Simulation summary

monoclinic IGZO (#10), point defect Pt(Ga), Ga and Zn ordered in rows, charge 0, spin 1/2, about Cs symmetry, nucleus: In with 6 O at 2.14 to 2.23 Å, 3.64 Å from the atom with the most spin, mean of 2 alike by PBEsol on HSE06 geometries (remark: the isotropic part lacks core polarization) → indium-115 isotropic HFC constant -7.65 MHz, axial hyperfine parameter b for indium-115 (with A∥ = a + 2b) 0.32 MHz
bixbyite indium oxide (#206), point defect V(In), charge +1, spin 1, on the In site with 6 O at a mean 2.19 Å, about C1 symmetry, nucleus: In with 6 O at 2.12 to 2.47 Å, 4.17 Å from the atom with the most spin, mean of 2 alike by HSE (remark: a lower, rearranged state exists; the state is in doubt; the isotropic part lacks core polarization) → indium-115 isotropic HFC constant -15.9 MHz, axial hyperfine parameter b for indium-115 (with A∥ = a + 2b) 0.33 MHz